Simulation summary

According to RPBE + transition-state theory with r2SCAN vibrations, a Hf interstitial in Al3Hf in I4/mmm, tetragonal (Strukturbericht D0_22) (remark: the same calculation in r2SCAN missed its lab check on diffusion in compounds; its lowest form is Hf on Al's site plus Al interstitial; a lower path may exist) has a log10 of the defect diffusion coefficient along the c axis in cm²/s at 300 °C of -22.7.
At the rev-vdW-DF2 level, the reaction Hf(MeCp)(NH)* → Hf(MeCp)* + NH* on Hf/N-terminated HfN(100) shows a breaking Hf-N bond distance at the TS of 3.21 Å, a ν_imag of the transition state (magnitude, slab frozen) of 82 cm-1, a Q_ads^TS (Bader, net) of -0.70 e and a zero-point vibrational energy correction to the forward reaction barrier of 0.00 eV.